According to MACE-MPA-0 (machine-learned potential), TiSnSrBaO₆ [F4̄3m] has a bulk modulus of 150 GPa.
According to PBEsol, AgRbC₂ [P4/mmm] has a bulk modulus of 31 GPa.
According to PBEsol, A15 triniobium germanide has a bulk modulus of 188 GPa.
At the PET-MAD-S 1.6 (machine-learned potential) level, CdPb₂SeTe₂ [P3m1] shows a bulk modulus of 42 GPa.
At the PBEsol level, VRuCoNi [Pmmm] shows a bulk modulus of 265 GPa.
According to PBEsol, Mg₄Ba₄Si₃Ge [Pm] has a bulk modulus of 38 GPa.
According to MACE-MPA-0 (machine-learned potential), Cu₃Ni₄ [I4/mmm] has a bulk modulus of 166 GPa.
At the rev-vdW-DF2 level, Sb₂TeSe₂ [C2/m] shows a bulk modulus of 36 GPa.
According to MACE-MPA-0 (machine-learned potential), Ni₂TiHfSi₂ [R3m] has a bulk modulus of 152 GPa.
At the PBEsol level, NiYP₂ [I4̄m2] shows a bulk modulus of 134 GPa.
At the r2SCAN level, CuBaS₂ [P4/mmm] shows a bulk modulus of 57 GPa.
According to HSE06, Zr₂O [Pnnm] has a bulk modulus of 172 GPa.
At the PET-MAD-S 1.6+D3(BJ) (machine-learned potential) level, LaFAt₂ [R3m] shows a bulk modulus of 27 GPa.
At the PBEsol level, VCs₂Cl₄Br₂ [I4/mmm] shows a bulk modulus of 12 GPa.
At the SevenNet-l3i5 (machine-learned potential) level, Cs₆TeSO₈F₂ [F4̄3m] shows a bulk modulus of 24 GPa.
According to PBEsol, FrMnBr3 [P63/mmc] (remark: not the ground state) has a bulk modulus of 15 GPa.